r2SCAN run on BN (F-43m), Mg on B's site next to a vacancy of N, charge +2 (remark: such values missed their lab check, which had only other elements) finished: B 1s ΔBE (initial state, defective minus perfect crystal, 3-atom average at 2.2 Å from the defect center) = 2.13 eV